Computed values

Sr2LaCu2GaO7 (#46) by r²SCAN → mean phonon frequency (Sr) 134 cm-1, mean phonon frequency (La) 141 cm-1, mean phonon frequency (Cu) 214 cm-1, mean phonon frequency (Ga) 247 cm-1, mean phonon frequency (O) 375 cm-1
CaNi(AsO4)(OH) (#19) by r²SCAN+U → mean phonon frequency (Ca) 199 cm-1, mean phonon frequency (Ni) 226 cm-1, mean phonon frequency (H) 1723 cm-1, mean phonon frequency (As) 329 cm-1, mean phonon frequency (O) 458 cm-1
KNaCdO2 (#15) by r²SCAN → mean phonon frequency (K) 116 cm-1, mean phonon frequency (Na) 216 cm-1, mean phonon frequency (Cd) 123 cm-1, mean phonon frequency (O) 318 cm-1
MnFe6Ge6 (#191) by r²SCAN → mean phonon frequency (Mn) 99 cm-1, mean phonon frequency (Fe) 218 cm-1, mean phonon frequency (Ge) 165 cm-1
InSbSe4 (P2/m) by r²SCAN+rVV10 → mean phonon frequency (In) 112 cm-1, mean phonon frequency (Sb) 134 cm-1, mean phonon frequency (Se) 135 cm-1
NaVO2F2 (#4) by r²SCAN → mean phonon frequency (Na) 191 cm-1, mean phonon frequency (V) 374 cm-1, mean phonon frequency (O) 442 cm-1, mean phonon frequency (F) 299 cm-1
AgAl5Te8 (#111) by r²SCAN+rVV10 → mean phonon frequency (Ag) 82 cm-1, mean phonon frequency (Al) 275 cm-1, mean phonon frequency (Te) 103 cm-1
Mo2O5 (Pmmn) by r²SCAN+U+rVV10 → mean phonon frequency (Mo) 270 cm-1, mean phonon frequency (O) 450 cm-1
anti-NiAs-type niobium nitride by r²SCAN → mean phonon frequency (Nb) 253 cm-1, mean phonon frequency (N) 531 cm-1
Sr5Cr2N6 (C2/c) by r²SCAN → mean phonon frequency 295 cm-1, Debye temperature of the mean phonon frequency 566 K, widest phonon gap 71 cm-1, zero point energy 54.9 meV/atom, isochoric specific heat at 298 K 0.424 J/(g K)
Ca4Bi2Te (#122) by r²SCAN+rVV10 → mean phonon frequency (Ca) 151 cm-1, mean phonon frequency (Bi) 74 cm-1, mean phonon frequency (Te) 84 cm-1
AgCr2Se4 (#227) by r²SCAN → mean phonon frequency (Ag) 100 cm-1, mean phonon frequency (Cr) 200 cm-1, mean phonon frequency (Se) 151 cm-1